Computed values

Mo2Ta3 (space group I4/mmm, no. 139), vanadium-on-Mo substitution, on 1 of 10 sublattice sites by DFT (LDA) (remark: doubtful: it includes the strain energy of another functional's geometry) -> substitution energy 0.56 eV
Al2Te3 (space group R-3) by SevenNet-l3i5 (machine-learned potential) -> bulk modulus 35 GPa
InTi2W (space group P4/mmm, no. 123), neutral V(W) defect, vs. pure elements, 32 atoms/cell by hybrid DFT (HSE06) (remark: doubtful: it includes the strain energy of another functional's geometry) -> defect formation energy 2.31 eV
GaTi3Zn2 (space group P4/mmm, no. 123), (101) slab, d_slab = 8.1 Å by DFT-PBEsol -> density of states within about 0.2 eV of the Fermi level 1.395 states/eV per atom
C3Ta2W (space group I4/mmm, no. 139), (001) slab, d_slab = 13.2 Å by MVS -> density of states within about 0.2 eV of the Fermi level 0.372 states/eV per atom
Br6CaPb2, neutral Pb(Br) defect (next to 3 Pb) in a sheet, 27-atom supercell by HISS (remark: doubtful) -> electron affinity 4.47 eV
KMnVF6 (space group P312) by DFT (r2SCAN) (remark: doubtful) -> calculated band gap 0.00 eV
O6SnSrTe (space group P312, no. 149), Ge(Sn) defect, on 1 of 6 sublattice sites by DFT-PBEsol -> substitution energy -0.18 eV
CrCu2Ti6V6 (space group Fmmm, no. 69) by MACE-MPA-0 (machine-learned potential) -> transverse speed of sound in a polycrystal 2.254 km/s, elastic Debye temperature 311.9 K
AsSbSr3 (space group Pmmn, no. 59), (100) slab, d_slab = 4.7 Å by DFT-PBEsol -> electron affinity 2.71 eV
cubic calcium metasilicate perovskite (space group Pm-3m, no. 221), Y(Ca) defect, 12.5% Y doping by DFT (LDA) (remark: doubtful) -> net spin moment of the cell 0.000 μB, largest spin moment on one atom 0.000 μB
AsCd2IMg2Se2 (space group P1, no. 1) by hybrid DFT (HSE06) -> density 4.382 g/cm³, mean distance to the nearest neighbour 2.600 Å, lattice constant a 6.188 Å, lattice constant b 6.221 Å, lattice constant c 7.604 Å, mean distance from Cd to its 3 nearest neighbours 2.643 Å
AgBiSe3Sr (space group P21/m, no. 11), Hf(Bi) defect, on 1 of 4 sublattice sites by HISS -> net spin moment of the cell 1 μB, largest spin moment on one atom 0.310 μB
CuIrO4 (space group I41md, no. 109) by HISS -> density of states within about 0.4 eV of the Fermi level 0.163 states/eV per atom
Ti2In5 (space group P4/mbm), Hf substituting for Ti, 1 in 8 by DFT (LDA) -> density of states within about 0.4 eV of the Fermi level 0.681 states/eV per atom
TiWCr2N2 (space group P4mm) by hybrid DFT (HSE06) -> calculated band gap 0.00 eV
BiIn3Sn (space group C2/m, no. 12), (001) slab, d_slab = 10.6 Å by DFT-PBEsol -> work function 3.99 eV
InNiGe (space group F-43m) by hybrid DFT (HSE06) -> calculated band gap 0.00 eV
ordered AlP0.2Sb0.4As0.4 (space group Cm, no. 8) by DFT-PBEsol -> hole mass (harmonic mean over directions) 0.320 m_e, shear modulus (Hill average) 35.48 GPa, Young's modulus (Hill average) 90.22 GPa, highest zone-centre vibration of the computed cell 409.6 cm⁻¹, energy of mixing from Al5PAs4 and Al5PSb4 in the Imm2 structure 17.35 meV/atom, Poisson's ratio (Hill average) 0.271
YPd5Sn (space group P4/mmm), Sc substituting for Y, 25% Sc by hybrid DFT (HSE06) -> density of states within about 0.4 eV of the Fermi level 0.167 states/eV per atom
NbSi (space group P213, no. 198), neutral H(i) defect, 32-atom supercell, Si-rich conditions by PET-OMAD-S (machine-learned potential) -> defect formation energy -0.24 eV
YPd8Ga4 (space group C2/m), In substituting for Ga, 1 in 8 by DFT (r2SCAN) -> substitution energy 0.67 eV
Ca3RhSr (space group R-3m, no. 166), Zr(Ca) defect, on 1 of 21 sublattice sites by rev-vdW-DF2 (remark: doubtful: it includes the strain energy of another functional's geometry) -> substitution energy 0.16 eV
As2LaPd7 (space group I4/mmm, no. 139) by MACE-MPA-0 (machine-learned potential) -> energy of formation -0.54 eV per atom